First-principles data

Calculations on a neutral Mn-on-Al antisite in Cu2Sb-type MnAlGe (space group P4/nmm) (24-atom cell) with r2SCAN yield a density of states within about 0.4 eV of the Fermi energy of 0.378 states/eV per atom, a spin polarization near the Fermi level of 13.73 %, a total spin magnetic moment of the cell of 21.5 Bohr magnetons and a maximum local spin moment of 3.774 Bohr magnetons.

With HSE06+D3(BJ), we obtain for La1 O1 S1 (110) (space group Cmce, No. 64) (5.4 Å film) a calculated direct gap Eg,dir of 3.183 eV.